Fe2Pd (space group #63) | r2SCAN | theoretical density 9.12 g/cm^3 | energy relative to the most stable decomposition products 58 meV atom⁻¹ | atomization energy per atom 4.51 eV per atom | total density of states (TDOS) at E_F 0.68 per eV per atom
Al4Cu3Ga4Ni (space group #215) | PBEsol | theoretical density 5.74 g/cm^3 | energy relative to the most stable decomposition products 18 meV atom⁻¹ | total density of states (TDOS) at E_F 0.29 per eV per atom
AsSc4Se3 (space group #194) | r2SCAN | theoretical density 4.93 g/cm^3 | energy relative to the most stable decomposition products 9 meV atom⁻¹ | atomization energy per atom 5.11 eV per atom | total density of states (TDOS) at E_F 0.43 per eV per atom
B3BeTh (space group #127) | r2SCAN | theoretical density 7.54 g/cm^3 | energy relative to the most stable decomposition products 39 meV atom⁻¹ | atomization energy per atom 6.15 eV per atom | total density of states (TDOS) at E_F 0.16 per eV per atom
N3OsTc5 (space group #160) | r2SCAN | theoretical density 12.01 g/cm^3 | energy relative to the most stable decomposition products 27 meV atom⁻¹ | atomization energy per atom 6.12 eV per atom | total density of states (TDOS) at E_F 0.51 per eV per atom
AlBe2LiS4 (space group #121) | r2SCAN | theoretical density 2.23 g/cm^3 | atomization energy per atom 4.36 eV per atom
Br2F8LiMo2NaO2 (space group #2) | rev-vdW-DF2 | theoretical density 3.54 g/cm^3 | energy relative to the most stable decomposition products 19 meV atom⁻¹
O3Sc4 (space group #221) | r2SCAN | theoretical density 4.25 g/cm^3 | energy relative to the most stable decomposition products 98 meV atom⁻¹ | atomization energy per atom 6.18 eV per atom | total density of states (TDOS) at E_F 0.60 per eV per atom
BiHf4S3 (space group P-6m2) | r2SCAN | theoretical density 11.23 g/cm^3 | energy relative to the most stable decomposition products 96 meV atom⁻¹ | atomization energy per atom 5.81 eV per atom | total density of states (TDOS) at E_F 0.26 per eV per atom
BeCs8O16Ti4Zn3 (space group #5) | r2SCAN | theoretical density 4.84 g/cm^3 | energy relative to the most stable decomposition products 15 meV atom⁻¹ | atomization energy per atom 4.88 eV per atom
Ba2CeO4 (space group P-62m) | r2SCAN | theoretical density 6.33 g/cm^3 | energy relative to the most stable decomposition products 18 meV atom⁻¹ | atomization energy per atom 6.00 eV per atom
As3Ga7GeS4 (space group #160) | r2SCAN+rVV10 | theoretical density 4.51 g/cm^3 | energy relative to the most stable decomposition products 43 meV atom⁻¹ | atomization energy per atom 3.66 eV per atom
Cu6LuO22Ta7 (space group #148) | r2SCAN | theoretical density 8.42 g/cm^3 | energy relative to the most stable decomposition products 47 meV atom⁻¹ | atomization energy per atom 6.52 eV per atom
B2O6PRb (space group #122) | r2SCAN | theoretical density 3.45 g/cm^3 | energy relative to the most stable decomposition products 10 meV atom⁻¹ | atomization energy per atom 5.87 eV per atom
Be6SnTe8 (space group P-42m) | r2SCAN+rVV10 | theoretical density 5.27 g/cm^3 | energy relative to the most stable decomposition products 30 meV atom⁻¹ | atomization energy per atom 3.50 eV per atom
cubic BaZrO3 (space group Pm-3m) | r2SCAN | theoretical density 6.17 g/cm^3 | energy relative to the most stable decomposition products -52 meV atom⁻¹ | atomization energy per atom 6.83 eV per atom; vs observed: density = 6.26 g/cm³ (cubic, theoretical density)